OH-terminated amorphous InGaZnO₄ (6.9 OH nm⁻²), surface Ga atom (bonded to 4 O, and to N of the adsorbate; 1.1 Å below the adsorbate-free surface's top heavy atom) beside the adsorbed product of the step O-In(NMe2)2* + H2O → O-In(NMe2)(OH)* + HNMe2 (earlier: In(NMe2)3 monomer binds at O-H and loses NMe2 as HNMe2), at a coverage of 0.86/nm² by r²SCAN ΔSCF on r²SCAN+rVV10 geometries (remark: its lab check passed, but had no case like this; one small patch, and a learned potential made the glass; the surface is metastable, as it has a lower form; the product may have lower forms) → Ga 2p3/2 CLS relative to the substrate component 0.15 eV, Ga 2p3/2 initial-state shift vs. the substrate line -0.09 eV, core-hole screening contribution to the Ga 2p3/2 BE shift relative to the substrate signal 0.24 eV
clean (010) surface of β-Ga₂O₃, surface Ga atom (bonded to 4 O; 0.4 Å below the surface's top heavy atom; one of 4 alike) by r²SCAN ΔSCF on r²SCAN+rVV10 geometries (remark: its lab check passed, but had no case like this; the surface is metastable, as it has a lower form) → Ga 2p3/2 CLS relative to the substrate component 0.20 eV, Ga 2p3/2 initial-state shift vs. the substrate line 0.18 eV, core-hole screening contribution to the Ga 2p3/2 BE shift relative to the substrate signal 0.02 eV
surface-hydroxylated (0001) α-Al₂O₃ (areal density of bridging OH = 15.3 nm⁻²), Ga atom (bonded to C, and to O of the surface) of intact adsorbed GaMe, at a coverage of 0.73/nm² by PBEsol ΔSCF on r²SCAN+rVV10 geometries (remark: not checked against measurements) → core-level Ga 2p3/2 binding-energy shift (relative to Ga bonded to C in gaseous GaMe) -2.81 eV
GaN(101̄0) surface with every topmost Ga capped by one NH₂ and every topmost N by one H, surface Ga atom (bonded to 4 N; 1.7 Å below the surface's top heavy atom; one of 6 alike) by PBEsol ΔSCF on r²SCAN+rVV10 geometries (remark: its lab check passed, but had no case like this) → Ga 2p3/2 CLS relative to the substrate component 0.11 eV
NH₂/NH-terminated β-Si₃N₄(0001) with 6.0 NH₂ nm⁻² and 6.0 NH nm⁻², Ga atom (in CH5GaN; bonded to N and C, and to 2 N of the surface) of the adsorbed product of the step N-GaMe2* + NH3 → N-GaMe(NH2)* + CH4 (earlier: GaMe3 binds at N-H and loses Me as CH4), at a coverage of 0.67/nm² by r²SCAN ΔSCF on r²SCAN+rVV10 geometries (remark: not checked against measurements; the product may have lower forms) → Ga 2p3/2 core-level shift (CLS) from gallium coordinated to 3 C in an isolated GaMe3 molecule -2.42 eV, initial-state part of the Ga 2p3/2 shift (relative to Ga bonded to 3 C in gaseous GaMe3) -1.19 eV, final-state (screening) part of the Ga 2p3/2 shift (relative to Ga bonded to 3 C in gaseous GaMe3) -1.23 eV
2×1-reconstructed Si(100) slab with both atoms of every dimer singly H-terminated, Ga atom (in C2H6Ga; bonded to 2 C, and to Si of the surface) of the adsorbed product of the step Si-H* + GaMe3 → Si-GaMe2* + CH4, at a coverage of 0.85/nm² by HSE06 ΔSCF on r²SCAN+rVV10 geometries (remark: not checked against measurements; the product may have lower forms) → Ga 2p3/2 core-level shift (CLS) from gallium coordinated to 3 C in an isolated GaMe3 molecule -1.31 eV
GaAs(100)-(2×2), ending in As-S pairs, surface Ga atom (bonded to 3 As and S; 1.5 Å below the surface's top heavy atom; one of 8 alike) by HSE06 ΔSCF on r²SCAN+rVV10 geometries (remark: its lab check passed, but had no case like this) → Ga 2p3/2 CLS relative to the substrate component 0.23 eV
TMS-functionalized α-cristobalite SiO₂(101) with 2.4 O-TMS and 2.4 OH per nm², Ga atom (bonded to 3 C, and to O of the surface) of intact adsorbed GaMe3, at a coverage of 0.61/nm² by r²SCAN ΔSCF on r²SCAN+rVV10 geometries (remark: not checked against measurements; one of several forms of this termination) → Ga 2p3/2 core-level shift (CLS) from gallium coordinated to 3 C in an isolated GaMe3 molecule -1.86 eV, initial-state part of the Ga 2p3/2 shift (relative to Ga bonded to 3 C in gaseous GaMe3) -0.89 eV, final-state (screening) part of the Ga 2p3/2 shift (relative to Ga bonded to 3 C in gaseous GaMe3) -0.97 eV
bare Ru(0001), Ga atom (in C2H6Ga; bonded to 2 C, and to 3 Ru of the surface) of the adsorbed product of the step GaMe3 → GaMe2* + Me*, coverage 0.99 per nm² by PBEsol ΔSCF on r²SCAN+rVV10 geometries (remark: not checked against measurements; the product may have lower forms) → core-level Ga 2p3/2 binding-energy shift (relative to Ga bonded to 3 C in gaseous GaMe3, after adding the adsorbate-free surface's work function) -1.89 eV
OH-terminated amorphous HfO₂ (6.7 OH nm⁻²), Ga atom (bonded to 3 C, and to O of the surface) of intact adsorbed GaEt3, at a coverage of 0.84/nm² by r²SCAN ΔSCF on r²SCAN+rVV10 geometries (remark: not checked against measurements; one small patch, and a learned potential made the glass) → core-level Ga 2p3/2 binding-energy shift (relative to Ga bonded to 3 C in gaseous GaEt3) -2.47 eV, initial-state part of the Ga 2p3/2 shift (relative to Ga bonded to 3 C in gaseous GaEt3) -1.41 eV, final-state (screening) part of the Ga 2p3/2 shift (relative to Ga bonded to 3 C in gaseous GaEt3) -1.06 eV
Mo(110), with half a layer of O in threefold hollows (2×1), Ga atom (in C4H10Ga; bonded to 2 C, and to 2 O of the surface) of reacted GaEt3 (split into C4H10Ga (on O) and C2H5 (on Mo)), coverage 0.89 per nm² by PBEsol ΔSCF on r²SCAN+rVV10 geometries (remark: not checked against measurements; other products may be lower) → core-level Ga 2p3/2 binding-energy shift (relative to Ga bonded to 3 C in gaseous GaEt3, after adding the adsorbate-free surface's work function) -0.34 eV
gaseous methylgallium (GaMe), Ga atom (bonded to C), isolated molecule by RPBE ΔSCF on r²SCAN+rVV10 geometries (remark: its lab check passed, but lacked some of these elements) → Ga 2p3/2 core-level shift (CLS) from gallium coordinated to 3 C in an isolated GaMe3 molecule 1.18 eV
gaseous triisopropylgallium (Ga(iPr)3), Ga atom (bonded to 3 C), isolated-molecule calculation by r²SCAN ΔSCF on r²SCAN+rVV10 geometries (remark: its lab check passed, but lacked some of these elements) → Ga 2p3/2 core-level shift (CLS) from gallium coordinated to 3 C in an isolated GaMe3 molecule -0.62 eV, initial-state part of the Ga 2p3/2 shift (relative to Ga bonded to 3 C in gaseous GaMe3) -0.12 eV, final-state (screening) part of the Ga 2p3/2 shift (relative to Ga bonded to 3 C in gaseous GaMe3) -0.50 eV
bare Cu(111), Ga atom (bonded to 3 C, and to 3 Cu of the surface) of intact adsorbed GaEt3, coverage 1.14 per nm² by RPBE ΔSCF on r²SCAN+rVV10 geometries (remark: not checked against measurements) → core-level Ga 2p3/2 binding-energy shift (relative to Ga bonded to 3 C in gaseous GaEt3, after adding the adsorbate-free surface's work function) -2.46 eV